| Crystal | System | Functional | Remark | Result |
|---|---|---|---|---|
| a-InGaZnO$_{4}$ (low density, 4.75 g/cc) | Ga atom (bonded to 4 O at 1.83 to 1.93 Å), defect-free, quenched sample 2 | r²SCAN | such values missed their lab check; a learned potential made the glass | quadrupole coupling C_Q of ⁷¹Ga 23.7 MHz; field-gradient asymmetry η 0.50 |
| amorphous In-Ga-Zn-O (In:Ga:Zn = 3:1:1) | Ga atom (bonded to 5 O; 3.00 Å from the defect) at interstitial H (charge -1; as a hydroxyl; nearest metals In at 2.7 Å, In at 2.7 Å, In at 2.9 Å, In at 3.0 Å and Ga at 3.0 Å) | r²SCAN | such values missed their lab check; a learned potential made the glass; metals trap two of the electrons, and in HSE06 such forms are almost never as stable as charge +1 | quadrupole coupling C_Q of ⁷¹Ga -7.0 MHz; field-gradient asymmetry η 0.68 |
| amorphous In-Ga-Zn oxide (In:Ga:Zn = 4:2:3) | Ga atom (bonded to 5 O; to 4 O without the defect; 3.23 Å from the defect) at an O vacancy holding one H (charge -1; as H on metal; the missing O was bonded to 3 In and 1 Zn; nearest metals In at 2.2 Å, In at 2.2 Å, Zn at 2.3 Å, In at 2.3 Å and Ga at 3.2 Å) | r²SCAN | such values missed their lab check; a learned potential made the glass; it may ionize in a larger cell; metals trap two of the electrons, and in HSE06 such forms are almost never as stable as charge +1 | quadrupole coupling C_Q of ⁷¹Ga 17.4 MHz; field-gradient asymmetry η 0.32 |
| amorphous In-Ga-Zn-O (In:Ga:Zn = 3:2:1) | Ga atom (bonded to 4 O at 1.82 to 1.90 Å), defect-free, quenched sample 1 | r²SCAN | such values missed their lab check; a learned potential made the glass | quadrupole coupling C_Q of ⁷¹Ga -15.9 MHz; field-gradient asymmetry η 0.61 |
| amorphous In-Ga-Zn-O (In:Ga:Zn = 1:2:1) | Ga atom (bonded to 5 O at 1.87 to 1.98 Å), defect-free, quenched sample 4 | HSE06 on r2SCAN geometries | such values missed their lab check; a learned potential made the glass | quadrupole coupling C_Q of ⁷¹Ga 15.4 MHz |
| amorphous Ga$_{2}$O$_{3}$ (a-Ga$_{2}$O$_{3}$) | Ga atom (bonded to 4 O; 2.39 Å from the defect) at an O vacancy holding two H (charge +2; as one H on metal and a hydroxyl; the missing O was bonded to 3 Ga; nearest metals Ga at 1.8 Å, Ga at 1.8 Å, Ga at 2.6 Å, Ga at 3.1 Å and Ga at 3.5 Å) | HSE06 on r2SCAN geometries | such values missed their lab check; a learned potential made the glass | quadrupole coupling C_Q of ⁷¹Ga -20.5 MHz |
| amorphous In-Ga-Zn oxide (In:Ga:Zn = 2:1:2) | Ga atom (neighbours O at 1.81, 1.84 and 1.84 Å; H at 1.65 Å; nearest metal Zn at 3.12 Å; 1.65 Å from the defect) at an O vacancy holding one H (charge -1; as H on metal; the missing O was bonded to 1 In, 1 Ga and 1 Zn; nearest metals Ga at 1.8 Å, Zn at 2.0 Å, In at 2.5 Å, Zn at 3.0 Å and Zn at 3.3 Å) | r²SCAN | such values missed their lab check; a learned potential made the glass; it may ionize in a larger cell; metals trap two of the electrons, and in HSE06 such forms are almost never as stable as charge +1; includes a lasting rearrangement of the glass | quadrupole coupling C_Q of ⁷¹Ga 11.7 MHz; field-gradient asymmetry η 0.18 |
| amorphous In-Ga-Zn oxide (In:Ga:Zn = 4:1:1) | Ga atom (bonded to 5 O at 1.83 to 2.13 Å), defect-free, quenched sample 2 | r²SCAN | such values missed their lab check; a learned potential made the glass | quadrupole coupling C_Q of ⁷¹Ga -25.0 MHz; field-gradient asymmetry η 0.68 |
| amorphous Ga-Zn oxide (Ga:Zn = 2:1) | Ga atom (bonded to 5 O; to 4 O without the defect; 3.61 Å from the defect) at interstitial H (charge -1; as H on metal; nearest metals Zn at 1.7 Å, Zn at 1.8 Å, Zn at 1.9 Å, Ga at 3.1 Å and Ga at 3.5 Å) | HSE06 on r2SCAN geometries | such values missed their lab check; a learned potential made the glass; usually not the lowest form at this charge; includes a lasting rearrangement of the glass; the sign means little, as η is near 1 | quadrupole coupling C_Q of ⁷¹Ga 15.8 MHz |
| amorphous In-Ga-Zn-O (In:Ga:Zn = 2:1:1) | Ga atom (bonded to 4 O at 1.81 to 1.92 Å) (the lower in coupling of 2 such), defect-free, quenched sample 5 | r²SCAN | such values missed their lab check; a learned potential made the glass | quadrupole coupling C_Q of ⁷¹Ga -18.6 MHz; field-gradient asymmetry η 0.54 |
| amorphous In-Ga-O with In:Ga = 1:5 | Ga atom (bonded to 4 O; 2.70 Å from the defect) at interstitial H (charge +1; as a hydroxyl; nearest metals Ga at 2.5 Å, Ga at 2.5 Å, Ga at 2.7 Å, Ga at 2.8 Å and Ga at 3.1 Å) | HSE06 on r2SCAN geometries | such values missed their lab check; a learned potential made the glass | quadrupole coupling C_Q of ⁷¹Ga -17.5 MHz |
| amorphous In-Ga-O with In:Ga = 1:2 | Ga atom (bonded to 4 O; 3.07 Å from the defect) at an O vacancy holding two H (charge 0; as two H on metals; the missing O was bonded to 4 Ga; nearest metals Ga at 1.6 Å, Ga at 2.1 Å, Ga at 2.3 Å, Ga at 2.3 Å and Ga at 3.2 Å) | r²SCAN | such values missed their lab check; a learned potential made the glass | quadrupole coupling C_Q of ⁷¹Ga -18.0 MHz; field-gradient asymmetry η 0.51 |